| Formula | Case | Functional | Remark | Average energy of the next-to-lowest Ti d-derived level within the conduction band, referenced to the valence-band maximum [eV] | Second-lowest Ti d resonant band minimum in the conduction band relative to the VBM [eV] | Maximum energy of the second-lowest Ti d level within the conduction band above the VBM [eV] | Occupation of the second-lowest Ti d level in the conduction band [%] | Fraction of the second-lowest Ti d conduction-band state localized on Ti [%] |
|---|---|---|---|---|---|---|---|---|
| substitutionally Ti-doped Zn₂SnO₄ (P₄₁₂₂) (25% of Sn sites, 3.1×10²¹ cm⁻³) | regularly spaced neutral dopants, constrained to the pristine r2SCAN cell, no SO coupling | LAK on r2SCAN geometries | not checked against measurements | 5.80 | 4.93 | 6.36 | 0.0 | 51 |